Within DD-PBE0 on HSE06 geometries, the Mn_Ti defect in rutile TiO2 (charge -1, spin 2, about D2h symmetry, nucleus: Mn with 6 O at 1.94 to 2.09 Å, part of the defect and with the most spin) (remark: transition-metal guests' couplings missed their lab check; the orbital term is left out, and may be large) is found to have a ⁵⁵Mn Fermi contact parameter of -122 MHz and an axial hyperfine constant b(⁵⁵Mn) (A∥ = A_iso + 2b) of 29.3 MHz.
Within HSE06 at r2SCAN's lattice, the H_i–Y_Al complex in wurtzite AlN [P63mc, #186] (charge +1, Cs symmetry, local vibrational mode: the 3rd highest of 4, a bend or wag of H across its bond to N) is found to have a mode frequency (harmonic) of 978 cm⁻¹.
Within r2SCAN+rVV10, NO on P's site in free-standing monolayer phosphorene is found to have a stable charge state at midgap Fermi level of 0.00 e.
The As_O defect in m-ZrO2 (3-fold Zr-coordinated O site, mean distance 2.09 Å, total magnetic moment 0 μB for q = +7 and 1 μB for q = +6) was studied in HSE06 hybrid DFT (remark: it has rearranged away from the named sites; one charge is never the lowest (negative U); an unsure charge correction; the carrier changes its orbital on the way; one vibration describes it poorly; such barriers missed their lab check, and real ones can be far lower), where its Marcus activation energy for electron capture by the defect in charge state +7 equals 0.06 eV.